Simulation summary

| crystal | symmetry | functional | remark | result |
|---|---|---|---|---|
| HfPtS4 (hafnium platinum sulfide) | No. 10 | rVV10 | doubtful | hole mass (harmonic mean over directions) 0.651 m_e |
| ScInO3 (scandium indium oxide) | No. 161 | PBEsol | - | hole mass (harmonic mean over directions) 1.847 m_e; shear modulus (Hill average) 70.70 GPa; Young's modulus (Hill average) 187.0 GPa; elastic constant C11 294.9 GPa; elastic constant C12 154.0 GPa |